Calculated properties

At the PBEsol level, Sr2ZrSnO6 in Amm2 shows a mean electron mass of 0.32 electron masses.